Computed values

single Ru adatom on the Cu(111) surface alloy with 25 at.% Al in the outermost layer by transition-state theory on PBEsol with r2SCAN+rVV10's prefactor (remark: not checked against measurements; functionals disagree on its spin; the added element's arrangement is assumed; only a scale, as the barrier is under 3 kT) => k_hop per path along the easiest direction (T = 400 °C) 1.5e+11 s⁻¹
single Cu adatom on the W(110) surface alloy with 25 at.% Mo in the outermost layer by transition-state theory on PBEsol with r2SCAN+rVV10's prefactor (remark: not checked against measurements; the added element's arrangement is assumed) => k_hop per path along the easiest direction (T = 25 °C) 540000 s⁻¹, k_hop per path along the easiest direction (T = 100 °C) 1.1e+07 s⁻¹, k_hop per path along the easiest direction (T = 250 °C) 3.4e+08 s⁻¹, k_hop per path along the easiest direction (T = 400 °C) 2.3e+09 s⁻¹
a single Cu adatom on one layer of pseudomorphic Ru on Rh(111) by transition-state theory on r2SCAN+rVV10 with PBEsol's prefactor (remark: not checked against measurements; the program warned about an electronic state; the slab's magnetism may be an artefact; the added element's arrangement is assumed; only a scale, as the barrier is under 3 kT) => k_hop per path along the easiest direction (T = 250 °C) 1.5e+11 s⁻¹, k_hop per path along the easiest direction (T = 400 °C) 2.7e+11 s⁻¹
single Mo adatom on the Ru(0001) surface alloy with 25 at.% Sb in the outermost layer by transition-state theory on PBEsol (remark: not checked against measurements; the added element's arrangement is assumed) => k_hop per path along the easiest direction (T = 25 °C) 3.8e-09 s⁻¹, k_hop per path along the easiest direction (T = 100 °C) 6e-05 s⁻¹, k_hop per path along the easiest direction (T = 250 °C) 3.7 s⁻¹, k_hop per path along the easiest direction (T = 400 °C) 1700 s⁻¹
single Cu atom adsorbed on a pseudomorphic W bilayer on Mo(110) by transition-state theory on RPBE with r2SCAN+rVV10's prefactor (remark: not checked against measurements; the added element's arrangement is assumed) => k_hop per path along the easiest direction (T = 25 °C) 5.1e+07 s⁻¹, k_hop per path along the easiest direction (T = 100 °C) 3.6e+08 s⁻¹, k_hop per path along the easiest direction (T = 250 °C) 3.4e+09 s⁻¹, k_hop per path along the easiest direction (T = 400 °C) 1.2e+10 s⁻¹
a single Pt adatom on Ir(111) by transition-state theory on RPBE with r2SCAN+rVV10's prefactor (remark: the same calculation in r2SCAN+rVV10 missed its lab check on barriers) => k_hop per path along the easiest direction (T = 25 °C) 1.1e+08 s⁻¹, k_hop per path along the easiest direction (T = 100 °C) 7.6e+08 s⁻¹, k_hop per path along the easiest direction (T = 250 °C) 6.9e+09 s⁻¹, k_hop per path along the easiest direction (T = 400 °C) 2.3e+10 s⁻¹